Simulation summary

## FeNiRh2 (I4/mmm)
r2SCAN results
iron electric field gradient (Vzz): -1.94 ×10²¹ V/m²
ηQ(Fe): 0.11
nickel electric field gradient (Vzz): -2.23 ×10²¹ V/m²
ηQ(Ni): 0.73
Ni quadrupolar coupling magnitude: 8.72 MHz
highest-frequency Ni NQR line: 4.73 MHz

## Tb2Tl (Pmmn)
r2SCAN results
mean Bader basin volume V_Bader of Tb: 22.4 Å^3
mean Bader basin volume V_Bader of Tl: 39.9 Å^3

## Na4Np3VS8 (R-3m)
r2SCAN results
transport spin polarization: 100 %

## MgNi6Ga5 (Cmmm)
r2SCAN results
avg. Bader charge (Mg): 1.60 e
avg. Bader charge (Ni): -0.47 e
avg. Bader charge (Ga): 0.24 e

## As2TeSeI2 (Pm)
r2SCAN+rVV10 shifted to the HSE06 gap results
calculated blueshift of the absorption onset from the bandgap: 0.08 eV
lowest photon energy with direct absorption coefficient α_dir ≥ 10 μm⁻¹: 1.91 eV
α at 589 nm (direct transitions only): 24 per μm
ideal solar conversion efficiency of a 0.5 micron thick PV cell without phonon-assisted absorption: 28.6 %

## Rb2Pa2UTe6 (C2/m)
r2SCAN+rVV10 results
local magnetic moment on Pa: 1.28 Bohr magnetons
local magnetic moment on U: 2.70 Bohr magnetons

## Mn21Ru2C6 (Fm-3m)
r2SCAN results
calculated band gap Eg: 0.00 eV

## ErFe6Ge6 (P6/mmm)
r2SCAN results
remark: 4f moments left out
d ln μ/d ln V of the magnetic moment μ: 0.87
bulk modulus of elasticity: 129 GPa

## Ba5AlI5 (C2/m)
r2SCAN+rVV10 results
mean atomic volume: 47.5 Å^3/atom

## Ti5VSe10 (P-1)
r2SCAN results
mean Bader basin volume V_Bader of Ti: 9.8 Å^3
mean Bader basin volume V_Bader of V: 11.3 Å^3
mean Bader basin volume V_Bader of Se: 28.2 Å^3

## TaMoC (C2/m)
r2SCAN results
tantalum electric field gradient (Vzz): -10.4 ×10²¹ V/m²
ηQ(Ta): 0.32
Ta quadrupolar coupling magnitude: 797 MHz
highest-frequency Ta NQR line: 169 MHz
molybdenum electric field gradient (Vzz): -3.43 ×10²¹ V/m²
ηQ(Mo): 0.50

## Hf4Sn2CN (P-3m1)
r2SCAN results
absorption cross section per unit volume of a small sphere in water from 400 to 700 nm: 15 μm²/μm³
absorption cross section per unit volume of a small sphere in water from 700 to 1350 nm: 6.3 μm²/μm³